Computed values

DFT-HSE06 run on PtNi3Zn4 (Pmmm), neutral V_Ni center (next to 2 Ni, 2 Pt and 8 Zn), vs. pure elements, 32 atoms/cell (remark: doubtful: it includes the strain energy of another functional's geometry) finished: defect formation energy = 1.0 eV
MACE-MPA-0 (machine-learned potential) run on Pt3NiCuAl7 (Amm2), neutral V_Al center (site 4 of 5), vs. pure elements, 24 atoms/cell finished: defect formation energy = 2.0 eV
DFT-PBEsol run on Si6Ge5Sn (P-4m2), neutral Sn_Ge center (site 1 of 3), vs. pure elements, 24 atoms/cell finished: defect formation energy = 0.4 eV
r2SCAN+D3(BJ) run on La6P3As2Bi (P-1), neutral As_i center, vs. pure elements, 36 atoms/cell finished: defect formation energy = 1.4 eV
DFT-PBEsol run on La2Pd3Ge5 (C2/c), neutral Ge_Pd center (5-fold site), vs. pure elements, 40 atoms/cell finished: defect formation energy = 1.8 eV
PET-MAD-S 1.6 (machine-learned potential) run on Y2Pt4Al3Ge (P-4m2), neutral Al_Pt center (site 2 of 3), vs. pure elements, 30 atoms/cell finished: defect formation energy = 1.4 eV
MACE-MPA-0 (machine-learned potential) run on BaZnAlSi2 (I-4m2), neutral V_Si center, vs. pure elements, 25 atoms/cell (remark: doubtful: it relaxed to a cell whose proportions differ from the given one's by over 8%) finished: defect formation energy = 0.8 eV
DFT-PBEsol run on Ag2AuGaF6 (C2/m), neutral V_F center (2-fold site), vs. pure elements, 30 atoms/cell finished: defect formation energy = 3.6 eV
DFT-r2SCAN run on MgCu6Al (P-6m2), neutral C_i center, vs. pure elements, 24 atoms/cell finished: defect formation energy = 2.4 eV
DFT-r2SCAN run on AlNbCN (P3m1), neutral V_Al center, vs. pure elements, 36 atoms/cell finished: defect formation energy = 2.1 eV
r2SCAN+SOC run on Y2Sc2Ge2N (I4/mmm), neutral C_i center, vs. pure elements, 35 atoms/cell finished: defect formation energy = 0.9 eV
DFT-PBEsol run on Y5Ge3 (Fmmm), neutral C_i center, Y-rich case, periodic cell with 32 atoms finished: defect formation energy = 0.3 eV
DFT-HSE06 run on Y8GeAs3Te3 (R-3m), neutral N_i center, vs. pure elements, 30 atoms/cell (remark: doubtful: it includes the strain energy of another functional's geometry) finished: defect formation energy = -1.5 eV
DFT-PBEsol run on ZrPd12Bi3 (P4/mmm), neutral O interstitial, 32-atom cell, from the pure elements finished: defect formation energy = -0.8 eV
DFT-r2SCAN run on InGaAsSb (Pmm2), neutral V_As center (site 1 of 3), vs. pure elements, 24 atoms/cell finished: defect formation energy = 2.5 eV
DFT-r2SCAN run on Ta5B2P (Fmmm), neutral V_Ta center (9-fold site), vs. pure elements, 32 atoms/cell finished: defect formation energy = 4.4 eV
DFT-HSE06 run on InPb2I5 (Fmmm), neutral I_Pb center (site 2 of 2), vs. pure elements, 32 atoms/cell (remark: doubtful: it includes the strain energy of another functional's geometry) finished: defect formation energy = 3.7 eV
DFT-PBEsol run on Mg14InBi (P-6m2), neutral In_i center, vs. pure elements, 48 atoms/cell (remark: doubtful) finished: defect formation energy = 1.5 eV
r2SCAN+D4 run on RbCa2Cl5 (Immm), neutral O interstitial, 32-atom cell, from the pure elements (remark: doubtful: it includes the strain energy of another functional's geometry) finished: defect formation energy = 0.8 eV
optPBE-vdW run on Sr3Ta2O7 (I4/mmm), neutral Ta vacancy, 24-atom cell, from the pure elements (remark: doubtful: it includes the strain energy of another functional's geometry) finished: defect formation energy = 4.0 eV
r2SCAN+SOC run on Mg3LaRh8 (Cm), neutral Mg_Rh center (site 2 of 4), vs. pure elements, 36 atoms/cell (remark: doubtful: it includes the strain energy of another functional's geometry) finished: defect formation energy = -0.2 eV
DFT-r2SCAN run on Mg9In2Al (P4/mmm), neutral V_Mg center (site 1 of 4), vs. pure elements, 48 atoms/cell finished: defect formation energy = 0.8 eV
TM run on In2PAs (P3m1), neutral V_As center (site 3 of 4), vs. pure elements, 48 atoms/cell (remark: doubtful: it includes the strain energy of another functional's geometry) finished: defect formation energy = 2.5 eV
SevenNet-0 (machine-learned potential) run on Ir5Rh3 (Cmmm), neutral V_Rh center (next to 8 Ir and 4 Rh), Ir-rich case, periodic cell with 32 atoms finished: defect formation energy = 1.5 eV